Simulation summary

| Formula | Symmetry | System | Method | Remark | Surface formation energy [J m-2] |
|---|---|---|---|---|---|
| TiPd2Sn | I4/mmm | (100) surface, 8.5 Å film | TM | doubtful: it includes the strain energy of another functional's geometry | 1.89 |
| orthorhombic GaY2Te(001) slab | Cmcm | 4.1 Å film | r2SCAN | - | 0.99 |
| Sc6N5 | C2/m | (110) surface, 13.6 Å film | MACE-MPA-0 (machine-learned potential) | - | 1.66 |
| InAuCuBi | P3m1 | (11-20) surface, 4.3 Å film | r²SCAN+SOC | doubtful: it includes the strain energy of another functional's geometry | 0.64 |
| hexagonal In3Ti2Hf3(10-10) slab | P63/mcm | 14.2 Å film | r2SCAN | - | 1.69 |
| Au7Ag5 | C2/m | (010) surface, 4.3 Å film | BEEF-vdW | doubtful: it includes the strain energy of another functional's geometry | 0.87 |
| hexagonal AlRbPH(11-20) slab | P63mc | 7.9 Å film | PBEsol | - | 0.53 |
| orthorhombic RuNb3(001) slab | Cmcm | 6.8 Å film | HSE06 | doubtful: it includes the strain energy of another functional's geometry | 2.72 |
| rhombohedral GaCu2NiSc4(11-20) slab | R-3m | 6.8 Å film | r2SCAN | - | 1.42 |
| trigonal Co2ZrP2(11-20) slab | P-3m1 | 7.3 Å film | PBEsol | - | 2.17 |
| orthorhombic Rh5Nb(100) slab | Cmmm | 5.7 Å film | LDA | doubtful: it includes the strain energy of another functional's geometry | 3.28 |
| cubic Mg3Ba(110) slab | Fm-3m | 22.0 Å film | PBEsol | - | 0.58 |
| orthorhombic WNbTaSi6(100) slab | Fmm2 | 6.9 Å film | HSE06 | doubtful: it includes the strain energy of another functional's geometry | 2.36 |
| monoclinic Hg2CdS3(010) slab | Cc | 12.4 Å film | PBEsol | - | 0.32 |
| tetragonal ordered RhIn0.2Al0.8(110) slab | P4/mmm | 8.4 Å film | r2SCAN | - | 1.95 |
| monoclinic AuNaSe2(010) slab | P21/c | 12.5 Å film | MACE-MPA-0 (machine-learned potential) | - | 0.56 |
| tetragonal CoW2(101) slab | I4/mcm | 5.5 Å film | PBEsol | - | 3.74 |
| Pt2Cu | I4/mmm | (001) surface, 11.2 Å film | MEAM (force field) | - | 2.08 |
| monoclinic ZnPtSr2(010) slab | P21/m | 4.4 Å film | PBEsol | - | 0.63 |
| rhombohedral Cu2Sb3(10-11) slab | R-3c | 14.0 Å film | MACE-MPA-0 (machine-learned potential) | - | 0.39 |
| rhombohedral BiSnAg(10-11) slab | R-3m | 11.5 Å film | HSE06 | doubtful: it includes the strain energy of another functional's geometry | 0.49 |
| tetragonal SnMgCs2Te4(100) slab | I-42m | 4.5 Å film | HSE06 | - | 0.16 |
| HfMoO4 | I41/amd | (110) surface, 3.5 Å film | N12 | doubtful: it includes the strain energy of another functional's geometry | 0.99 |
| monoclinic SnAg2BaS2Se2(100) slab | C2 | 8.2 Å film | r2SCAN | - | 0.29 |
| tetragonal ZnIr3(100) slab | I4/mmm | 9.6 Å film | r2SCAN | - | 2.69 |
| cubic Al3Cr2(110) slab | P4132 | 9.1 Å film | HSE12s | doubtful: it includes the strain energy of another functional's geometry | 2.18 |
| tetragonal Sn5GaMg4(101) slab | P4/mmm | 9.9 Å film | PET-OMat-S (machine-learned potential) | - | 0.49 |
| tetragonal Nb2Ti(101) slab | I4/mmm | 12.4 Å film | HSEsol | doubtful: it includes the strain energy of another functional's geometry | 2.14 |
| orthorhombic AlCoNb(100) slab | Pnma | 6.0 Å film | r2SCAN | - | 2.56 |
| tetragonal Ca5Sr4Ba4(100) slab | I4/m | 14.8 Å film | AM05 | doubtful: it includes the strain energy of another functional's geometry | 0.58 |
| tetragonal AlZnAu2La(100) slab | I-4m2 | 6.3 Å film | r²SCAN+SOC | doubtful: it includes the strain energy of another functional's geometry | 1.22 |
| tetragonal ordered Mg0.5Zn0.5Se(110) slab | I-42d | 8.2 Å film | LDA | doubtful: it includes the strain energy of another functional's geometry | 0.53 |